Task: estimate the PET-OMat-S (machine-learned potential) result for Ag₂CuSn in No. 59 (remark: without LO-TO splitting).
Answer: maximum zone-center phonon frequency (no LO-TO splitting) 155 cm-1